DFT results

crystal, symmetry, theory, remark, ΔH_mix relative to Rb5AgO2S (P4/mmm) and Tl5AgO2S (P4/mmm) [meV/atom]
tetragonal Rb3Tl2AgO2S, "P-4m2, #115", PBEsol+D3(BJ), doubtful: it includes the strain energy of another functional's geometry, -2.860